Task: estimate the PBEsol+SOC result for Ge5C7 (space group No. 156).
Answer: density of states within about 0.4 eV of the Fermi level 0.143 states/eV per atom

Q: What does PBEsol give for MgLa2GeO6 (space group P4/mmm)?
A: The mean electron mass is 0.51 m_e.